First-principles data

Within RPBE, vacancy-assisted diffusion of substitutional Mn on Nb sites in niobium (path: the lowest for long-range travel) (remark: an unconfirmed saddle; the same calculation in PBEsol missed its lab check) is found to have a lowest principal value of the elastic dipole difference, saddle point minus orientation-averaged ground state (positive = expansive) of 1.0 eV, a second-largest eigenvalue of the migration dipole tensor P_sad − ⟨P_gs⟩, ground state averaged over its orientations, positive sign for dilation of 8.2 eV and a highest principal value of the activation elastic dipole tensor (saddle point minus orientation-averaged ground state, positive for expansion) of 8.2 eV.